Computed values

## D03 triiron silicide, transition: Curie
r²SCAN linear response results
mean-field T_C from linear-response exchange parameters: 1592 K
paramagnetic Curie temperature θ_p from linear-response theory: 1576 K
energy width of the spin-wave dispersion from a linear-response (LR) calculation: 793 meV

## Fe6CoGe in R-3m, transition: Curie
r²SCAN linear response results
mean-field T_C from linear-response exchange parameters: 2435 K
paramagnetic Curie temperature θ_p from linear-response theory: 2241 K
energy width of the spin-wave dispersion from a linear-response (LR) calculation: 1210 meV
linear-response spin-wave stiffness constant: 394 meV Å²